| compound | space group | system | method | result |
|---|---|---|---|---|
| SnGeBi2Te5 | R3m | - | LC-ωPBE | calculated band gap 3.4 eV |
| ordered CsNaCdTe1.5Se0.5 | C2 | - | PET-OMAD-S (machine-learned potential) | formation energy -0.8 eV per atom |
| Sr4SeS3 | Pm-3m | - | DFT-HSE06 | calculated band gap 3.4 eV |
| W2Ru5Ag | Amm2 | - | DFT-r2SCAN | resistivity at 300 K 32 μΩ cm |
| ordered Cd0.25Zn0.75Se0.75Te0.25 | Cm | - | rev-vdW-DF2 | calculated smallest direct gap 0.216 eV |
| Hf3S2SeTe3 | R3 | - | HSE06+D3(BJ) | formation energy -1.4 eV per atom |
| KHCl2 | I4/mcm | - | r²SCAN+D3(BJ) | formation energy -1.5 eV per atom |
| Be4TeO3 | P-43m | - | rMS-RPBEl | density of states within about 0.4 eV of the Fermi level 0.140 states/eV per atom |
| Zn2SnO4 | Cmmm | - | DFT-PBEsol | formation energy -1.5 eV per atom |
| Ga3Al2Bi3Sb2 | C2 | - | DFT-r2SCAN | formation energy -0.1 eV per atom |
| Ba2Co2RhAuB4 | C222 | - | DFT-PBEsol | bulk modulus 98 GPa |
| Pb4GeSn3 | Amm2 | -2.4% biaxial strain in the (010) plane | DFT-r2SCAN | longest distance from Pb to its first shell of neighbours 2.972 Å; strain normal to the (010) plane 1.920 % |